{"formula": "a 3-atom Cu cluster on Si(100)-(2×1), with one Cl on each dimer atom", "case": "unreacted with the surface", "xc": "r²SCAN+rVV10", "remark": "this method missed its lab check; an atom lies within the surface; rests on an intact structure that is metastable against reacting with the surface; the flat form isn't level", "energy of the heaped or upright form less the flat-lying form [eV]": 0.32}
{"formula": "gas-phase ion-pair formation e⁻ + SiH(NMe2) → SiH⁺ + NMe2⁻ + e⁻", "xc": "CCSD(T)//ωB97X-D3(BJ)", "remark": "not checked against measurements", "thermochemical threshold energy at 0 K [eV]": 11.52}
{"formula": "monoclinic Ga2O3", "case": "Ga vacancy defect (v_{Ga}), charge -1, spin 1, on the Ga site with 4 O at a mean 1.84 Å, about C2h symmetry, nucleus: Ga with 4 O at 1.82 to 1.88 Å, 3.24 Å from the atom with the most spin, mean of 4 alike", "xc": "PBEsol on HSE06 geometries", "quadrupole coupling eQVzz/h of ⁶⁹Ga [MHz]": 15.2, "net spin on the atom (in its Voronoi cell) [electrons]": -0.001}
{"formula": "non-crystalline Al2O3 with 7.2 surface OH groups per square nanometer", "case": "reaction O-H* + Mo(NtBu)2(NMe2)2 → O-Mo(NtBu)2(NMe2)* + HNMe2 (Mo(NtBu)2(NMe2)2 = bis(tert-butylimido)bis(dimethylamido)molybdenum) at a full inhibitor layer of bis(dimethylamino)dimethylsilane (bound by SiMe2(NMe2)2 + H* → SiC4H12N* + C2H7N; 1.8 per nm²), less one molecule per cell,, 1.11 nm² cell", "xc": "ωB97M-V//r²SCAN+rVV10", "remark": "not checked against measurements; one patch of a glass that a learned potential made; the slab has a lower form", "reaction energy (from the separated reactants to the adsorbed products) [eV]": -1.89, "reaction energy (from the separated reactants to the separated products) [eV]": -1.60}
{"formula": "Cu", "sg": "Fm-3m", "case": "freestanding 4.95 nm (111) film, 24 atomic layers, 300 K, current along [10-1]", "xc": "RPBE on rescaled r²SCAN geometries", "remark": "not checked against measurements", "ballistic conductance per width (Fermi level shifted by -0.2 eV) [G₀/nm]": 71.1, "ballistic conductance per width (Fermi level shifted by -0.1 eV) [G₀/nm]": 71.5, "ballistic conductance per width (Fermi level shifted by +0.1 eV) [G₀/nm]": 72.7, "ballistic conductance per width (Fermi level shifted by +0.2 eV) [G₀/nm]": 72.8}
{"formula": "amorphous InGaZnO4 quenched at 3 K/ps", "case": "Ga atom (bonded to 4 O; 2.03 Å from the defect) at an O vacancy holding one H (charge +1; as H on metal; the missing O was bonded to 1 In and 2 Ga; nearest metals Ga at 1.5 Å, Ga at 2.0 Å, In at 2.5 Å, In at 3.2 Å and Ga at 3.6 Å)", "xc": "r²SCAN", "remark": "such values missed their lab check; a learned potential made the glass; includes a lasting rearrangement of the glass", "quadrupole coupling C_Q of ⁷¹Ga [MHz]": 17.9, "field-gradient asymmetry η": 0.62}
{"formula": "the gas-phase protolysis IrH(CO)4 + HCl → IrCl(CO)4 + H2", "xc": "ωB97X-D3(BJ)", "Ir-H distance (reacting bond in the first reactant) [Å]": 1.62, "Ir-H Mayer bond order (reacting bond in the first reactant)": 0.76, "Hirshfeld charge on the Ir in the first reactant [e]": -0.02, "H-Cl distance (reacting bond in the second reactant) [Å]": 1.28, "H-Cl Mayer bond order (reacting bond in the second reactant)": 0.99}
{"formula": "clean Ir(111)", "case": "surface Ir atom (bonded to 9 Ir, and to N of the adsorbate; 0.1 Å above the adsorbate-free surface's top heavy atom; one of 2 alike) beside intact adsorbed Sn(NMe2)4, coverage 0.98 per nm²", "xc": "RPBE ΔSCF on r²SCAN+rVV10 geometries", "remark": "its lab check passed, but had no case like this; partly dissociated, with a bond stretched by over 18%; at best metastable, as a reacted form is lower", "core-level Ir 4f7/2 binding energy (from the Fermi level, calibrated to one measured line) [eV]": 60.69, "core-level Ir 4f7/2 binding-energy shift (relative to the substrate's own line) [eV]": -0.12}
{"formula": "gaseous Cu(acac)(NH3)", "case": "name: (acetylacetonato)(ammine)copper", "xc": "binary-encounter-Bethe (BEB) theory on Hartree-Fock orbitals with an ωB97M-V threshold", "remark": "not checked against measurements; its ionization threshold is unsure; Hartree-Fock's electronic state may differ from DFT's", "electron-impact ionization rate coefficient (Maxwellian electrons, kT = 2 eV) [m³/s]": 9.4e-16, "electron-impact ionization rate coefficient (Maxwellian electrons, kT = 3 eV) [m³/s]": 5.1e-15, "electron-impact ionization rate coefficient (Maxwellian electrons, kT = 5 eV) [m³/s]": 2.6e-14, "electron-impact ionization rate coefficient (Maxwellian electrons, kT = 10 eV) [m³/s]": 1.3e-13}
{"formula": "non-crystalline SiO2 with 4.1 surface OH groups per square nanometer", "case": "reaction [C4H10O3P]* + Ru(dmbd)(CO)3 → [C4H10O3P]Ru(dmbd)(CO)2* + CO (Ru(dmbd)(CO)3 = tricarbonyl(2,3-dimethylbutadiene)ruthenium) at a full inhibitor layer of butylphosphonic acid (bound by BuPO3H2 + OH* → PC4H10O3* + H2O; 3.4 per nm²), 1.45 nm² cell, gas at 10 Pa", "xc": "transition-state theory on optB88-vdW//r²SCAN+rVV10", "remark": "not checked against measurements; one patch of a glass that a learned potential made; the slab has a lower form; with estimated vibrations", "Arrhenius activation energy of desorption of the gaseous product (250 °C) [eV]": 0.28, "log10 of the rate constant of desorption of the gaseous product in s⁻¹ (250 °C)": 10.5}
{"formula": "the aqueous conversion of [Zn(C7H6N2)(OH)(H2O)2]⁺ (tetrahedral, singlet, ligand bound by 1 ring N, protonated at ring N) to [Zn(C7H5N2)(H2O)5]⁺ (octahedral, singlet, ligand bound by 1 ring N)", "case": "balanced by liquid water; ligand, in any protonation state: benzimidazole", "xc": "LC-ωPBE-D3(BJ)/SMD//B3LYP-D4 with no outer waters", "remark": "not checked against measurements", "standard Gibbs energy change at 25 °C [kJ/mol]": 38.5}
{"formula": "adsorbed N2H4 on Mo(321)", "xc": "RPBE//rev-vdW-DF2", "remark": "the same calculation in rev-vdW-DF2 missed its lab check on binding energies", "harmonic free energy of adsorption at 10 Pa (200 °C) [eV]": 0.13, "harmonic free energy of adsorption at 10 Pa (300 °C) [eV]": 0.38, "harmonic free energy of adsorption at 10 Pa (400 °C) [eV]": 0.63}
{"formula": "ZB InP", "case": "substitutional H on the P site (H_{P}), charge +2, H relaxed off the site, no free-carrier scattering, 1e20 defects/cm³", "xc": "PBEsol (partly with r²SCAN force constants) + T-matrix and Boltzmann transport", "remark": "the same calculation in r2SCAN missed its lab check on dopants that give free carriers; the defect's scattering is probably a little low", "lattice thermal conductivity at 300 K (with only the defect's force-constant change) [W/(m K)]": 12.5}
{"formula": "monoclinic HfO2(001) with 7.6 bridging OH nm⁻²", "case": "etch step *Hf + *OH + HF(g) + H2O(g) → *Hf-F + H2O(g) + H2O(g) (HF turning OH into H2O, with H2O as the proton's relay), 1.06 nm² cell", "xc": "RPBE//r²SCAN+rVV10", "remark": "not checked against measurements; a lower path may exist; the barrier may be largely the molecule's release from another site", "activation barrier (from the adsorbed state) [eV]": -0.06, "transition-state energy (relative to the separated reactants) [eV]": -0.58, "reverse barrier (from the adsorbed products) [eV]": 0.31}
{"formula": "GaN", "sg": "P63mc", "case": "substitutional Mg on the Ga site at a perfect basal ⟨a⟩ screw dislocation, Burgers vector 1/3⟨11-20⟩, line along ⟨11-20⟩, core structure: shuffle set, in the middle of a six-membered ring, one defect per 12.7 Å of line", "xc": "r²SCAN", "distance from Mg to its nearest atom (in the bulk, charge -1) [Å]": 2.03, "Löwdin charge of Mg (in the bulk, charge -1) [e]": 1.64}
{"formula": "bare GaAs (110) substrate", "case": "surface As atom (bonded to 3 Ga, and to Hf of the adsorbate; 0.3 Å below the adsorbate-free surface's top heavy atom; one of 2 alike) beside the adsorbed product of the step Hf(NMe2)4 → Hf(NMe2)3* + NMe2*, coverage 0.74 per nm²", "xc": "HSE06 ΔSCF on r²SCAN+rVV10 geometries", "remark": "its lab check passed, but had no case like this; its calibration, in a metal, may not carry over; the product may have lower forms", "core-level As 3d5/2 binding energy (from the vacuum level of the adsorbate-free surface, calibrated to one measured line) [eV]": 45.73}
{"formula": "a-In-Ga-O (cation ratio In:Ga = 3:1)", "case": "Ga atom (bonded to 4 O; 3.38 Å from the defect) at an O vacancy holding two H (charge +2; as one H on metal and a hydroxyl; the missing O was bonded to 1 In and 2 Ga; nearest metals Ga at 1.7 Å, Ga at 2.2 Å, In at 2.4 Å, In at 3.2 Å and Ga at 3.4 Å)", "xc": "r²SCAN", "remark": "such values missed their lab check; a learned potential made the glass; includes a lasting rearrangement of the glass", "quadrupole coupling C_Q of ⁷¹Ga [MHz]": 22.4, "field-gradient asymmetry η": 0.58}
{"formula": "amorphous 3:1:2 indium-gallium-zinc oxide", "case": "In atom (neighbours O at 2.06, 2.16, 2.19, 2.27, 2.36 and 2.60 Å; nearest metal In at 3.40 Å; 4.03 Å from the defect) at an O vacancy (charge +1; the missing O was bonded to 1 In, 1 Ga and 2 Zn; nearest metals In at 1.8 Å, Zn at 2.2 Å, Zn at 2.6 Å, Ga at 3.0 Å and Ga at 3.6 Å)", "xc": "r²SCAN", "remark": "not checked against measurements; a learned potential made the glass; this method's Ga and In couplings were 30 to 70% too small in two measured radicals; the isotropic part lacks core polarization; this form is never the stable one in HSE06", "isotropic ¹¹⁵In hyperfine coupling [MHz]": 55.2, "principal ¹¹⁵In hyperfine value (smallest in size) [MHz]": 54.7, "principal ¹¹⁵In hyperfine value (middle in size) [MHz]": 54.9, "principal ¹¹⁵In hyperfine value (largest in size) [MHz]": 56.0}
{"formula": "reaction N2* → 2 N* on Sc/Si-terminated ScSi(010) (axes c < a < b)", "xc": "harmonic transition-state theory on RPBE//rev-vdW-DF2", "remark": "an earlier saddle may be higher; no saddle was found on the path", "log10 of the forward rate constant in s⁻¹ (200 °C)": 8.2, "log10 of the forward rate constant in s⁻¹ (300 °C)": 9.0, "log10 of the forward rate constant in s⁻¹ (400 °C)": 9.6, "log10 of the reaction probability per collision from the gas (300 °C)": -5.1}
{"formula": "amorphous 1:4:1 indium-gallium-zinc oxide", "case": "Ga atom (neighbours O at 1.85, 1.89 and 1.89 Å; nearest metal Ga at 2.96 Å; 1.71 Å from the defect) with the most spin in its sphere at an O vacancy (charge +1; the missing O was bonded to 1 In and 2 Ga; nearest metals Ga at 1.7 Å, In at 2.2 Å, Ga at 2.7 Å, In at 3.4 Å and Ga at 3.4 Å)", "xc": "r²SCAN", "remark": "a learned potential made the glass; this form is never the stable one in HSE06", "net s spin on the atom (in its PAW sphere) [electrons]": 0.122, "net p spin on the atom (in its PAW sphere) [electrons]": 0.092, "net d spin on the atom (in its PAW sphere) [electrons]": 0.009}
{"formula": "surface reaction Al(CH3)2_ads → Al(CH3)_ads + CH3_ads over Ru(10-11)", "xc": "r²SCAN+rVV10//rev-vdW-DF2", "remark": "the same calculation in rev-vdW-DF2 missed its lab check", "activation barrier from the adsorbed reactant [eV]": 0.04}
{"formula": "ordered In0.125Al0.875N", "sg": "Cm", "case": "W interstitial (W_{i}), an ordered alloy", "xc": "r²SCAN", "remark": "the spin is unsure; a lower state may be missing", "local moment on the W atom (charge +2, in its PAW sphere) [μB]": 1.41, "local moment on the W atom (charge +1, in its PAW sphere) [μB]": 0.70}
{"formula": "perovskite modification of SrCeO3", "case": "stress-free, space group Pnma, pseudocubic axes a ≤ b ≤ c, single domain at 0 K and fixed strain", "xc": "r²SCAN+rVV10 with PBEsol's Born charges and ε∞", "lowest principal static permittivity": 21.8, "middle principal static permittivity": 22.8, "highest principal static permittivity": 32.8}
{"formula": "Ta6Zn7", "sg": "R-3m", "case": "r2SCAN structure", "xc": "GGA-PBEsol", "ballistic conductance per area (across the (0001) plane) [×10¹⁵ S/m²]": 0.295, "ballistic conductance per area (across the (10-10) plane) [×10¹⁵ S/m²]": 0.234, "ballistic conductance per area (across the (11-20) plane) [×10¹⁵ S/m²]": 0.232, "ballistic conductance per area (across the (10-11) plane) [×10¹⁵ S/m²]": 0.240}